DFT results

- Hf1 I4 P4 Zr3 in P3m1, No. 156: PBE+D3(BJ) (remark: doubtful) electron effective mass 0.61 mₑ
- Cd1 Ga2 Pd1 Sr1(1 0 0) slab in P4/nmm, No. 129, slab thickness = 8.8 Å: DFT (PBEsol) workfunction 3.6 eV
- As1 Ga1 In5 P1 Sb4 in Cm, No. 8: DFT (PBE) average distance d_avg from Sb to the 4 nearest atoms 2.829 angstrom, average distance d_avg from As to the 4 nearest atoms 2.669 angstrom
- As5 Ga1 In5 Sb1 in P3m1, No. 156, neutral indium vacancy (site 1 of 5), 48-site supercell: WC (remark: doubtful: the moment doesn't fit the electron count, so bands are partly filled on this k-mesh) calculated energy of the lowest unoccupied state relative to the highest occupied state 0.000 eV